DFT results

Crystal & Symmetry & Case & Functional & Remark & Result \\
\hline
extra Ta atom in fluorosilicate glass (SiOF) with 7% F & - & net charge +1, mean of the cells & HSE06 on r2SCAN geometries & not checked against measurements; the glass is a bond-switching model; a saddle is unconfirmed; a lower path may be missing; an electronic state is unsure & barrier to migrate 10 Å from its lowest site 3.69 eV \\
reaction Si3H8* → SiH3SiH2* + SiH3* on Co/Si-terminated CoSi(100) precovered with 1.9 (EtCp) per nm² & - & slab area 1.56 × 10⁻¹⁴ cm² per cell & RPBE//rev-vdW-DF2 & it may split as it lands & activation barrier from the adsorbed reactant 0.49 eV \\
amorphous GaZnO_x (Ga/Zn = 2/1) & - & Ga atom (bonded to 4 O; 3.73 Å from the defect) at an O vacancy (charge 0; the missing O was bonded to 2 Ga and 1 Zn; nearest metals Ga at 1.6 Å, Zn at 1.8 Å, Ga at 2.3 Å, Ga at 2.5 Å and Zn at 3.4 Å) & DFT-r2SCAN & such values missed their lab check; a learned potential made the glass & quadrupole coupling C_Q of ⁷¹Ga 19.5 MHz; field-gradient asymmetry η 0.51 \\
amorphous Ga-Zn oxide (Ga:Zn = 1:1) & - & Ga atom (bonded to 4 O at 1.86 to 1.90 Å), defect-free, quenched sample 8 & DFT-r2SCAN & such values missed their lab check; a learned potential made the glass & quadrupole coupling C_Q of ⁷¹Ga 13.6 MHz; field-gradient asymmetry η 0.89 \\
GaN & - & complex of a nitrogen vacancy defect and arsenic at the nitrogen position, total magnetization (μB): 1 for q = 0, 0 for q = -1 & HISS + one-dimensional multiphonon theory with HSE06 coupling & such values missed their lab check badly, and real capture can be far faster & direct multiphonon capture cross-section at 300 K (electron capture at charge 0) 1.7e-15 cm² \\
amorphous mixed oxide of indium, gallium and zinc in the atomic proportions 2:1:3 & - & Zn atom (with a share of the trapped electrons; neighbours O at 2.00, 2.06 and 2.16 Å; nearest metal Ga at 2.45 Å; 2.4 Å from the defect) at an O vacancy holding one H (charge -1; as H on metal; the missing O was bonded to 2 In and 2 Zn; nearest metals In at 2.2 Å, In at 2.3 Å, Zn at 2.4 Å, Ga at 2.9 Å and Zn at 3.0 Å) & DFT-r2SCAN & such values missed their lab check; a learned potential made the glass; it may ionize in a larger cell; metals trap two of the electrons, and in HSE06 such forms are almost never as stable as charge +1 & quadrupole coupling C_Q of ⁶⁷Zn -18.8 MHz; field-gradient asymmetry η 0.61 \\
vacancy-compensated Si-doped AlN in the layered hexagonal phase, kept flat, with 6.25% Si and 2.08% vacancies per cation site & - & wz (0001) in-plane lattice, ε_∥ = -3%, 1 SQS, Al44Si3N48 & r2SCAN+rVV10 & - & mean Bader charge of Al 2.52 e; mean Bader charge of Si 3.21 e; mean Bader charge of N -2.51 e \\
bilayer of H-WSTe (S-W-Te from the bottom) in AbA BaB stacking & - & site order: bottom to top, uppercase = anion & r2SCAN+rVV10 & not checked against measurements; rough, as the gap is nearly or fully closed & valence band maximum relative to the vacuum above (at Γ) -3.159 eV; share of the valence band maximum on layer 1 from the bottom 98 %; share of the valence band maximum on layer 2 from the bottom 2 %; conduction band minimum relative to the vacuum above (at K) -3.116 eV; share of the conduction band minimum on layer 1 from the bottom 0.00 %; share of the conduction band minimum on layer 2 from the bottom 100 % \\
reaction TaHCp2(NH)* → TaHCp2* + NH* on N-terminated ε-TaN(10-11) & - & - & RPBE//rev-vdW-DF2 & - & activation barrier from the adsorbed reactant 0.63 eV \\
Mo in place of one Ti atom 5.1 Å below the Si/Ti-terminated Ti5Si3(0001) surface & - & - & BEEF-vdW on rescaled rev-vdW-DF2 geometries & the same calculation in rev-vdW-DF2 missed its lab check on pure metals & substitution energy (Mo taken from solid Mo, Ti returned to solid Ti) 0.69 eV \\
single He atom inserted into amorphous WSi2 & - & mean over cells, most stable site half filled in equilibrium with ideal He gas & RPBE on rescaled r2SCAN geometries & not checked against measurements; a most stable site has a host atom moved to another place, and a lower one may have been missed; a learned potential made the glass & log10 of the gas pressure in bar (25 °C) 28.9; log10 of the gas pressure in bar (100 °C) 24.3; log10 of the gas pressure in bar (400 °C) 16.2 \\
Si & - & complex of a cobalt interstitial and substitutional carbon, total magnetization (μB): 2 for q = +1, 1 for q = 0 & HISS & the pair isn't bound at some charges; such barriers missed their lab check, and real ones can be far lower & classical capture barrier from the configuration-coordinate curves (electron capture at charge +1) 0.01 eV; Marcus capture barrier (electron capture at charge +1) 0.01 eV; Marcus capture barrier (hole capture at charge 0) 0.21 eV \\
cubic diamond (C) & - & copper interstitial, zero net charge, N↑ − N↓ = 1 & r2SCAN + T-matrix and Boltzmann transport & this method missed its lab check; leaves out scattering by the defect's spin or reorientation; rough, as its electronic state depends on the k-points; rough, as an atom is too loosely held to be harmonic; the force constants are rough & lattice thermal conductivity at 300 K (1e17 defects/cm³) 2310 W/(m K); lattice thermal conductivity at 300 K (1e18 defects/cm³) 2100 W/(m K); lattice thermal conductivity at 300 K (1e19 defects/cm³) 1270 W/(m K); lattice thermal conductivity at 300 K (1e20 defects/cm³) 408 W/(m K) \\
Y/W co-substituted Pca2₁ ZrO2 (Y on 12.5% of cation sites, W on 6.25% of cation sites) & - & cell and ions relaxed to zero stress, single Zr26Y4W2O64 SQS cell & HSE06 on r2SCAN+rVV10 geometries & not checked against measurements & calculated band gap (counting any defect levels) 3.84 eV \\
tetragonal P42/nmc HfO2 (100) film sandwiched between Rh(110) electrodes under short-circuit conditions & - & 8 cation planes thick, clamped to the polar phase's lattice, pseudocubic indices, fourfold axis in the plane along the polar phase's long axis, fcc Rh strained to fit the film, abrupt single-domain model, at the wider of its two interfaces & r2SCAN+rVV10 & not checked against measurements; the film reconstructed here & areal density of contacts from the film's O to the electrode's Rh 7.6 per nm²; shortest length of contacts from the film's O to the electrode's Rh 2.00 Å; mean length of contacts from the film's O to the electrode's Rh 2.04 Å; areal density of contacts from the film's Hf to the electrode's Rh 16.6 per nm²; shortest length of contacts from the film's Hf to the electrode's Rh 2.85 Å; mean length of contacts from the film's Hf to the electrode's Rh 3.23 Å \\
(100)-oriented CaO with a clean surface & - & reaction Ca* + 2 CH3OH(g) → Ca vacancy holding 2 H + Ca(OCH3)2(g) at a top Ca atom (originally bonded to 5 O), periodic surface cell, 1.37 nm² in area & rev-vdW-DF2//r2SCAN+rVV10 & r2SCAN+rVV10 missed its lab check on which materials etch & overall reaction energy per atom removed 1.84 eV \\
amorphous In-Ga-Zn oxide (In:Ga:Zn = 3:2:1) & - & O atom (bonded to 2 In and 2 Zn; 3.38 Å from the defect) at interstitial H (charge -1; as H on metal; nearest metals Ga at 1.6 Å, Ga at 2.9 Å, In at 3.0 Å, Zn at 3.5 Å and Ga at 3.5 Å) & DFT-r2SCAN & not checked against measurements; a learned potential made the glass; usually not the lowest form at this charge; without the cell's charged background, about 0.2 eV higher per unit of positive charge; with the core hole its sign may differ & initial-state O 1s binding-energy shift (relative to its element's mean in the defect-free film) -0.22 eV; initial-state O 1s binding-energy shift (relative to the same atom without the defect) 0.09 eV \\
Ba-doped polar orthorhombic Hf0.75Zr0.25O2 (Pca2₁) with Ba on 3.12% of cation sites and charge-compensating vacancies on 1.56% of O sites & - & fully relaxed at zero stress, one Hf23Zr8BaO63 special quasirandom structure, uniform switching path that exchanges the polar and spacer layers & DFT-r2SCAN & not checked against measurements & energy of the reversed state relative to the start, with the dopants left in place 25.7 meV per formula unit; spontaneous polarization (half the charge switched along c) 46.8 μC/cm² \\
ScAl & No. 221 & - & DFT-r2SCAN & not checked against measurements & bulk ballistic conductance per area at 300 K (along [010]) 0.379 ×10¹⁵ S/m² \\
reaction Cu(hfac)(cod)* → Cu(cod)* + hfac* on Al-terminated θ-CuAl2(001) precovered with 1.6 CH3CH(CH2)CH3 per nm² & - & 1.83 nm² cell, cod: 1,5-cyclooctadiene, hfac: hexafluoroacetylacetonate & harmonic transition-state theory on r2SCAN+rVV10//rev-vdW-DF2 & the same calculation in rev-vdW-DF2 missed its lab check on clean surfaces' barriers; the surface itself rearranges; an adsorbed state may be short-lived; it may split as it lands; the layer has a lower arrangement that the search missed; the layer rearranges into a lower form than its reference; no saddle was found on the path; may be too fast, as any rise to the separated fragments isn't counted & log10 of the forward rate constant in s⁻¹ (200 °C) 10.9; log10 of the forward rate constant in s⁻¹ (300 °C) 11.3; log10 of the forward rate constant in s⁻¹ (400 °C) 11.7 \\
a W vacancy near the interface of amorphous Al2O3 on monolayer WSe2 & - & 3.2 Å into the monolayer WSe2 from interface 2, at a site bonded to 6 Se & r2SCAN+rVV10 & one site in one model; includes a wider rearrangement of the stack; the carrier is trapped on other atoms nearby; not converged with the cell's size; a broken-symmetry spin state; the same calculation in HSE06 missed its lab check & effective correlation energy U (charge -2) 0.17 eV; effective correlation energy U (charge -3) 0.47 eV \\
reaction of H3O⁺(aq) with the ScN model cluster ScF2(H2O)-NHSc(OH)2(H2O) that hydrolyzes the Sc–N bond & - & 3 more waters included explicitly, 1 mol dm⁻³ etchant, proceeds by hydrolysis & r2SCAN-D4/SMD//B3LYP-D4 & this method missed its lab check; the metal has fewer neighbors than in many solids, so may react far more easily than its film; the metal may hold too few waters; ωB97M-V's barriers on metals are below measured ones; forms with a further bridge, which can be much lower, were left out & Gibbs energy barrier at 25 °C (largest rise from the reactants or any minimum reached first) 46.9 kJ/mol; log10 of the Eyring rate per bond in s⁻¹ (25 °C, 1 mol/L of etchant) 4.6 \\
decomposition of surface-bound CH2CCH to surface-bound CH2C and CH on aluminum-terminated Ni2Al3(10-11) & - & - & optB88-vdW//rev-vdW-DF2 & not checked against measurements & reaction energy (each species adsorbed separately) -0.80 eV \\
amorphous InGaO_x (In/Ga = 1/5) & - & O atom (bonded to 3 Ga; 2.90 Å from the defect) at an O vacancy (charge 0; the missing O was bonded to 4 Ga; nearest metals Ga at 1.9 Å, Ga at 1.9 Å, Ga at 2.4 Å, Ga at 2.8 Å and Ga at 3.1 Å) & DFT-r2SCAN & not checked against measurements; a learned potential made the glass; includes a lasting rearrangement of the glass; with the core hole its sign may differ & initial-state O 1s binding-energy shift (relative to its element's mean in the defect-free film) 0.28 eV; initial-state O 1s binding-energy shift (relative to the same atom without the defect) -0.24 eV \\